Calculated properties

PET-MAD-S 1.6 (machine-learned potential) run on In6Bi2SbSe3 (space group C2/m) (remark: doubtful: the cell and its end members may not have kept one structure) finished: mixing energy relative to In2SbSe and In2BiSe in the P4/mmm structure = -0.401 meV atom⁻¹
HSE06 hybrid DFT run on monoclinic In6BiSb2Se3 (space group No. 12) (remark: doubtful: the cell and its end members may not have kept one structure) finished: mixing energy relative to In2SbSe and In2BiSe in the P4/mmm structure = 0.268 meV atom⁻¹